Nb6VW (space group Amm2) was studied in DFT-r2SCAN, where its DOS at the Fermi level (SOC included) equals 0.97 per eV per atom and its cohesive energy per atom with spin-orbit coupling (SOC) equals 6.28 eV atom⁻¹. AsCl$_3$Sr$_2$Yb (space group P4/mmm) was studied in r²SCAN+rVV10, where its electron effective mass in the ab plane equals 0.55 m₀ and its c-axis electron effective mass equals 0.30 m₀.